First-principles data

According to MACE-MPA-0+D3(BJ) (machine-learned potential), NaLiH6PtO6 (P3) has a polycrystalline shear modulus in the Voigt-Reuss-Hill approximation of 24.15 GPa, an aggregate Young's modulus Y (VRH) of 61.17 GPa, a Γ-point frequency of the computational cell's topmost phonon branch of 3314 cm-1, a mixing enthalpy with respect to P-3 Li2H6PtO6 and P-3 Na2H6PtO6 of 11.24 meV atom⁻¹ and a ν_VRH of 0.267. According to LDA, MgCa2PAs (Cmc21) (+2.4% (010) biaxial strain) has a strain energy E_s of 8.285 meV atom⁻¹ and an average of the two in-plane principal stresses (tension taken as positive) of 2.362 GPa. According to PBEsol, Si2Ge3C (Cm) has a compression modulus of 101 GPa. According to r2SCAN+D3(BJ)-ATM, ordered Sn0.3Ge0.1Si0.6 (R3m) ([0001], [11-20] shear strain component = +3.38%) (remark: doubtful: the gap is so narrow that the bands may be crossed or inverted) has a calculated band gap of 0.0 eV. At the vdW-DF-C09 level, AgLaOSe (P4/nmm) shows an atomic volume of 19 A^3/atom. According to r2SCAN, gallium arsenate (GaAsO4) (Cmmm) has a m_h* (harmonic average over directions) of 1.335 m0, a polycrystalline shear modulus in the Voigt-Reuss-Hill approximation of 125.2 GPa, an aggregate Young's modulus Y (VRH) of 315.9 GPa, a ν_VRH of 0.262, a longitudinal wave velocity of the polycrystalline aggregate of 8.016 km/s and a shear sound speed (polycrystalline) of 4.556 km/s. In the lab, unstrained ZrS (NaCl type, Fm-3m) shows a band gap of 0 eV (a metal, no gap). At the HSE12s level, zirconium monosulfide (ZrS) (P4/nmm) (-1.6% (110) biaxial strain) shows a calculated band gap of 0.0 eV. At the r2SCAN+D3(BJ) level, Ta3Te2 (I4/mmm) shows a length of lattice vector a of 3.471 Å, a lattice constant c of 18.38 Å, a ρ_calc of 11.97 g/cm3, an average distance from each atom to its closest neighbor of 2.875 Å and an average bond length from Te to its 5 closest atoms of 2.910 Å.